Calculated properties

r2SCAN+rVV10 gives La₂EuGe₂S₈ in Cc, no. 9 a μ_0M_s of 0.26 T.
r2SCAN+rVV10 predicts that Tl₃RhF₇ in P1, no. 1 has a Rh-site μ_spin magnitude (incl. SOC) of 0.49 Bohr magnetons.
r2SCAN+rVV10 shifted to the HSE06 gap predicts that K₂Mg₂BiSb in P4mm, no. 99 has a theoretical absorption onset energy minus bandgap of 0.08 eV, a direct absorption onset at α = 10 μm⁻¹ of 2.48 eV, an absorption coefficient at 589 nm from direct transitions of 4.4 per μm and a theoretical maximum power conversion efficiency of a 0.5 μm thick solar cell from direct absorption of 28.1 %.
r2SCAN meta-GGA gives URh₂Si₂ in I4/mmm, no. 139 an electronic density of states N(E_F) with SO coupling of 0.61 per eV per atom.